Mo + Bi system (two neutral atoms in free space), lowest-lying state found, taken as positive with the positive pole at Bi; scalar-relativistic r2SCAN; electric dipole moment μ(r = 1.5 Å) 0.26 D; electric dipole moment μ(r = 1.6 Å) -0.13 D; electric dipole moment μ(r = 1.8 Å) -1.76 D; electric dipole moment μ(r = 2 Å) -2.31 D; electric dipole moment μ(r = 2.2 Å) -2.62 D; electric dipole moment μ(r = 2.4 Å) -2.75 D
gaseous SnCl3(NCO); PBE0-D3(BJ); permanent electric dipole moment 0.88 D; HOMO energy, E_HOMO -9.31 eV; computed E_gap (HOMO-LUMO) 6.27 eV; E_ZPE 44.7 kJ mol⁻¹; S°(298 K) 425 J/(mol K); harmonic IR peak position of the most intense band 2346 cm⁻¹
an isolated pair of neutral Fe and Re atoms, lowest electronic state found, positive if the Re end is positive; scalar-relativistic r2SCAN; electric dipole moment μ(r = 0.3 Å) -0.10 D; electric dipole moment μ(r = 0.35 Å) 0.79 D; electric dipole moment μ(r = 0.4 Å) -1.97 D; electric dipole moment μ(r = 0.45 Å) -0.13 D; electric dipole moment μ(r = 0.5 Å) -0.79 D; electric dipole moment μ(r = 0.6 Å) 5.16 D
gaseous Cr(acac)3, from the crystal with space group P21/c, 4 formula units per primitive cell; rev-vdW-DF2; dipole moment magnitude 0.01 D; harmonic frequency of the softest vibrational mode 15 cm⁻¹; mean r(Cr–O) 1.956 Å
Ne + Pt system (two neutral atoms in free space), lowest-lying state found, taken as positive with the positive pole at Pt; scalar-relativistic r2SCAN; electric dipole moment μ(r = 0.6 Å) 0.03 D; electric dipole moment μ(r = 0.7 Å) -1.69 D; electric dipole moment μ(r = 0.8 Å) -2.96 D; electric dipole moment μ(r = 0.9 Å) -4.24 D; electric dipole moment μ(r = 1 Å) -4.47 D; electric dipole moment μ(r = 1.1 Å) -3.92 D
Cu + Cd system (two neutral atoms in free space), lowest-lying state found, taken as positive with the positive pole at Cd; scalar-relativistic r2SCAN; electric dipole moment μ(r = 2.2 Å) 0.60 D; electric dipole moment μ(r = 2.4 Å) 0.72 D
Rh + Cs system (two neutral atoms in free space), lowest-lying state found, taken as positive with the positive pole at Cs; scalar-relativistic r2SCAN; electric dipole moment μ(r = 1.4 Å) -0.83 D; electric dipole moment μ(r = 1.5 Å) -0.66 D; electric dipole moment μ(r = 1.6 Å) -0.31 D; electric dipole moment μ(r = 1.8 Å) 0.71 D; electric dipole moment μ(r = 2 Å) 1.88 D; electric dipole moment μ(r = 2.2 Å) 3.03 D
gaseous RhClBr2, name: dibromochlororhodium; ωB97M-V without VV10//ωB97X-D3(BJ) (remark: a ground state's spin is unsure); permanent electric dipole moment 2.14 D